{"compound": "intermediate in the aqueous cleavage of the Si-O bond of Si(OH)3-OAl(OH)3⁻ (a cluster model of a silicate of Al) by water", "system": "3 further explicit waters, in pure water, associative path; at this point: adduct", "method": "ωB97M-V/SMD//B3LYP-D4", "Wiberg bond order between the central Si and the leaving O": 0.40, "charge of the central Si in Knizia's intrinsic atomic orbital scheme [e]": 1.87, "net atomic charge of the leaving O from IAO population analysis [e]": -0.88}